Task: estimate the revPBE result for Ba4Hf2ZrTiO12 in I4mm (remark: doubtful).
Answer: hole mass (harmonic mean over directions) 1.273 m_e

Task: estimate the PBEsol result for HfVTi2O8 in Cmmm (-0.8% uniaxial strain along [100]).
Answer: lattice constant a 6.485 Å, lattice constant b 6.554 Å, lattice constant c 5.991 Å, density 5.910 g/cm³, mean distance to the nearest neighbour 1.940 Å and shortest distance from O to its first shell of neighbours 1.895 Å

Q: What does PET-OMat-S (machine-learned potential) give for Si5C4Ge in Imm2?
A: The formation energy is 0.01 eV per atom.

Task: estimate the LDA result for Nb3Pb in Pm-3n (lattice parameters set to Nb3Al values) (remark: doubtful: the average over energy may be far from the value at the Fermi level itself, and can even change the other way).
Answer: density of states within about 0.2 eV of the Fermi level 1.286 states/eV per atom

Task: estimate the WC result for Mo6C5 in C2/m.
Answer: density of states within about 0.4 eV of the Fermi level 0.598 states/eV per atom

Q: What does HSE06@PBE give for NaAgLi2H8N4 in C2 (+3.6% uniaxial strain along [001], other dimensions held)?
A: The computed smallest direct gap is 4.102 eV.

Q: What does PBEsol give for ZrTi2W3N6 in P3m1?
A: The formation energy is -1.04 eV per atom.

Task: estimate the HSE06@PBE result for Sn2SO5 in C2/m.
Answer: computed band gap 3.35 eV

Q: What does PBE give for GaScAl2O6 in R3 (-0.8% biaxial strain in the (11-20) plane)?
A: The energy relative to the unstrained cell is 1.551 meV/atom and the mean in-plane stress, positive in tension is -2.906 GPa.

Q: What does PBE+D3(BJ) give for TeSe in P3221 (-1.6% biaxial strain in the (0001) plane)?
A: The strain normal to the (0001) plane is 1.168 %.

Q: What does PET-MAD-S 1.6 (machine-learned potential) give for Zr2Si in I4/mcm (biaxially strained by +4.5% in the (001) plane, cell otherwise fixed)?
A: The energy relative to the unstrained cell is 65.68 meV/atom and the mean in-plane stress, positive in tension is 11.35 GPa.

Task: estimate the PBEsol result for Pt2Ni2GeSi3 in Pm.
Answer: volume 13.7 Å³ per atom

Task: estimate the r2SCAN result for TaNbC2 in P-6m2.
Answer: formation energy -0.59 eV per atom

Task: estimate the MS2 result for Ge8Si7C in Cm (at 2 GPa).
Answer: volume 19.5 Å³ per atom

Q: What does MACE-MPA-0 (machine-learned potential) give for Mg4ZnCdO6 in Pm (+0.5% biaxial strain in the (001) plane)?
A: The energy relative to the unstrained cell is 0.500 meV/atom and the mean in-plane stress, positive in tension is 1.521 GPa.

Task: estimate the PET-OMat-S (machine-learned potential) result for AgCuS in Cmcm ((001) biaxial strain, ε = +1.5%).
Answer: lowest optical phonon at the zone centre (negative if imaginary) 33.30 cm⁻¹